1. monoclinic SiC3H9Cl (P21/m): r2SCAN+D4 magnetic moment per atom 0.00 μB per atom